First-principles data

crystal & case & theory & integrated spin magnetization in the atom's Voronoi volume [electrons] & PAW-sphere s spin population of the atom [electrons] & p contribution to the site's PAW-sphere spin magnetisation [electrons] \\
\hline
c-Si & substitutional palladium atom, charge +1, spin 1/2, about C3v symmetry, nucleus: Si with 3 Si at 2.34 Å and 1 Pd at 2.40 Å, with the most spin & HSE06 & 0.292 & 0.013 & 0.115 \\